Calculated properties

A Mo dopant on a Ga site in ordered Ga0.5Al0.5Sb [P-4m2] (alloy with an ordered atomic arrangement) was studied in r2SCAN+rVV10 (remark: the spin is unsure), where its unpaired electrons (charge +1) equals 2 and its local moment on the Mo atom (charge +1, in its PAW sphere) equals 1.91 μB.